Simulation summary

* triclinic C10H9AgF3N3O3S [No. 2]: r2SCAN+rVV10 Ag 4d PDOS per atom integrated over occupied states 9.8, silver 4d band centre (filled states only, valence band top at zero) -1.15 eV, C 2p PDOS per atom integrated over occupied states 2.6, carbon 2p band centre (filled states only, valence band top at zero) -5.13 eV, O 2p PDOS per atom integrated over occupied states 4.9, oxygen 2p band centre (filled states only, valence band top at zero) -3.10 eV
* orthorhombic InCuY [No. 51]: r2SCAN Y 4d PDOS per atom integrated over occupied states 2.2, EF-referenced center of mass of the occupied Y 4d partial DOS -2.09 eV, Cu 3d PDOS per atom integrated over occupied states 9.7, EF-referenced center of mass of the occupied Cu 3d partial DOS -3.35 eV, In 5s PDOS per atom integrated over occupied states 1.2, EF-referenced center of mass of the occupied In 5s partial DOS -5.87 eV